[r²SCAN] Ti2Au2N in P-3m1: calculated energy band gap = 0.00 eV
[RPA, on RPBE's structures] HfTiN(100) in Cmmm: CO adsorption energy E_ads calculated within the random-phase approximation (RPA) = -2.05 eV
[the study of doping limits (r²SCAN, against HSE06's band edges)] AlSiCN in Pmn2_1: p-type doping limit relative to the valence band maximum = 0.62 eV, depth of the n-type pinning level below the bottom of the conduction band = 0.43 eV, higher of the two doping limits, each measured into the gap from its band edge = 0.62 eV
[r²SCAN+D4] BiTe in P-3m1, (0001) surface: WF = 4.58 eV
[r²SCAN] BaSr4O5 in R3m: volumetric mass density = 5.30 g/cm^3, signed distance to the hull of all other phases (positive above) = 30 meV per atom, cohesive energy per atom = 5.24 eV per atom
[r²SCAN] Nb11VSi11B(110) in Imm2: E_surf = 1.59 J m-2
[r²SCAN] Zr15Ni16Sn16Sb in I-43m (remark: the magnetic order is undecided): net magnetic moment μ = 0.02 μB/atom
[rev-vdW-DF2] N-Nb2O5: volumetric mass density = 4.43 g/cm^3, signed distance to the hull of all other phases (positive above) = 16 meV per atom [observed: Nb2O5 (phase not stated): density 4.55 g/cm³]
[r²SCAN] Ag6(TeO6)(O2) in R-3: net magnetic moment μ = 0.00 μB/atom
[r²SCAN+rVV10] Al2VS4 in Pnma: E_form = -1.29 eV per atom
[r²SCAN+rVV10] CuIn2Al2F15 in P2_1/c: bulk modulus K = 40 GPa
[G0W0 with spin-orbit coupling] Ti8Sn15TeO48 in Cmm2: calculated energy band gap = 2.89 eV
[r²SCAN+rVV10] InGa2AlO6(010) in Pna2_1: ionization potential (semilocal DFT) = 8.18 eV, semi-local DFT electron affinity (EA) = 5.05 eV
[r²SCAN] BaGe2O5 in C2/m: calculated smallest valence-to-conduction band separation at the same k-point = 2.93 eV
[HSE06] PKU-5 (Al4B6O15): calculated energy band gap = 7.76 eV
[r²SCAN] YCu4Au(110) in F-43m: E_surf = 1.63 J m-2